DFT results

We ran r²SCAN on NiAl (Pm-3m) (in tension along [111], other stresses relaxed) (remark: past the first instability in r2SCAN) and found that its strain energy (at 15% tensile strain) is 163.7 meV/atom, its strain energy (at 17.5% tensile strain) is 205.7 meV/atom, its strain energy (at 20% tensile strain) is 248.4 meV/atom, its strain energy (at 22.5% tensile strain) is 291.3 meV/atom, its strain energy (at 25% tensile strain) is 334.2 meV/atom and its strain energy (at 27.5% tensile strain) is 376.6 meV/atom. When aqueous [Hf(H3SiO4)(OH)(H2O)5]²⁺ (distorted pentagonal bipyramidal, singlet, ligand bound by 1 O, protonated at O ×3; ligand, in any protonation state: silicate) is calculated with ωB97M-V/SMD//B3LYP-D4 with no outer waters, the Wiberg bond order from Hf to the ligand's O is 0.77, the Wiberg bond order from Hf to hydroxide is 0.94, the lowest Wiberg bond order from Hf to water is 0.33 and the highest Wiberg bond order from Hf to water is 0.42. We ran r2SCAN+rVV10 on Cl adatom on freestanding monolayer 1T-PtSe2 (remark: not checked against measurements) and found that its formation energy when neutral (from Cl2 gas) is -0.01 eV. When a Zn atom (bonded to 4 O; 3.07 Å from the defect) at an O vacancy (charge +2; the missing O was bonded to 2 In and 2 Zn; nearest metals In at 2.2 Å, In at 2.4 Å, Zn at 2.7 Å, Zn at 2.9 Å and Zn at 3.1 Å) in amorphous InGaZnO4 quenched at 270 K/ps is calculated with r²SCAN (remark: such values missed their lab check; a learned potential made the glass), the quadrupole coupling C_Q of ⁶⁷Zn is 28.1 MHz and the field-gradient asymmetry η is 0.80.